Simulation summary

[DFT (r2SCAN)] NS5Zr4 [C2/m]: B0 = 82 GPa
[DFT (r2SCAN)] La5Mg4Y [P4/mmm]: electronic density of states at the Fermi level N(EF) = 0.87 per eV per atom
[r²SCAN+rVV10] LaTe2 [Pma2]: optical reflectivity R at 450 nm = 34 %, optical reflectivity R at 550 nm = 31 %, optical reflectivity R at 633 nm = 34 %, optical reflectivity R at 650 nm = 36 %
[DFT (r2SCAN)] Cu2HfS3 [P2_1/m]: electron effective mass m* = 1.10 m0